Computed values

At the DD-PBE0 on HSE06 geometries level, a substitutional indium impurity at the hafnium site neighboring a substitutional zirconium impurity at the hafnium site in monoclinic HfO2 (space group P21/c) (charge +1, spin 1, about C1 symmetry, nucleus: O with 2 Hf at 2.07 to 2.11 Å and 1 O at 2.32 Å, 2.98 Å from the atom with the most spin) shows an isotropic ¹⁷O hyperfine coupling a of -22.7 MHz, an axial ¹⁷O hyperfine coupling b (A∥ = a + 2b) of -47.1 MHz, a quadrupole coupling eQVzz/h of ¹⁷O of -11.1 MHz and a net spin on the atom (in its Voronoi cell) of 0.604 electrons.
At the hybrid DFT (HSE06) level, a substitutional fluorine impurity at the oxygen site neighboring a substitutional germanium impurity at the zirconium site in monoclinic ZrO2 (charge 0, spin 1/2, on the O site with 3 Zr at a mean 2.09 Å, about C1 symmetry, nucleus: O with 1 Ge at 1.89 Å and 3 Zr at 2.18 to 2.32 Å, 1.89 Å from the atom with the most spin) (remark: this charge is never the stable one) shows an isotropic ¹⁷O hyperfine coupling a of -31.4 MHz, an axial ¹⁷O hyperfine coupling b (A∥ = a + 2b) of -7.47 MHz, a quadrupole coupling eQVzz/h of ¹⁷O of -3.71 MHz, a field-gradient asymmetry η of 0.23, a net spin on the atom (in its Voronoi cell) of 0.046 electrons and a net s spin on the atom (in its PAW sphere) of 0.004 electrons.
At the DD-PBE0 on HSE06 geometries level, a substitutional carbon impurity at the aluminum site neighboring a substitutional germanium impurity at the aluminum site in corundum (Al2O3) (charge +1, spin 1/2, about C3 symmetry, nucleus: O with 1 C at 1.39 Å and 3 Al at 1.97 to 2.16 Å, 1.39 Å from the atom with the most spin, mean of 3 alike) shows an isotropic ¹⁷O hyperfine coupling a of -15.6 MHz, an axial ¹⁷O hyperfine coupling b (A∥ = a + 2b) of -13.7 MHz, a quadrupole coupling eQVzz/h of ¹⁷O of -9.15 MHz and a net spin on the atom (in its Voronoi cell) of 0.066 electrons.